Compound; Symmetry; Theory; Result
NbRuCu; P63/mmc; hybrid DFT (HSE06); density of states within about 0.2 eV of the Fermi level 0.494 states/eV per atom
AgCuZnAl; P4mm; SCAN; "density of states within about 0.2 eV of the Fermi level 0.174 states/eV per atom; mean Fermi velocity 11.74 10⁵ m/s"
TaNb; Fd3̄m; DFT-PBEsol; "density of states within about 0.2 eV of the Fermi level 1.373 states/eV per atom; mean Fermi velocity 5.551 10⁵ m/s; shear modulus (Hill average) 56.71 GPa; Young's modulus (Hill average) 155.1 GPa; elastic constant C11 287.0 GPa; elastic constant C12 149.9 GPa"
ScAuZnAl; F4̄3m; PBEsol+SOC; "density of states within about 0.2 eV of the Fermi level 0.304 states/eV per atom; mean Fermi velocity 7.711 10⁵ m/s; shear modulus (Hill average) 35.83 GPa; Young's modulus (Hill average) 97.34 GPa; elastic constant C11 137.2 GPa; elastic constant C12 103.4 GPa"
Ag₂Pd₃Zn; P4/mmm; AM05; density of states within about 0.2 eV of the Fermi level 0.313 states/eV per atom
CaCuAl; P4/nmm; hybrid DFT (HSE06); density of states within about 0.2 eV of the Fermi level 0.393 states/eV per atom
Sc₃PTe₂; I4/mmm; TM; density of states within about 0.2 eV of the Fermi level 0.433 states/eV per atom
Rh2CuGe; Fm-3m; rSCAN; "density of states within about 0.2 eV of the Fermi level 0.371 states/eV per atom; mean Fermi velocity 5.453 10⁵ m/s"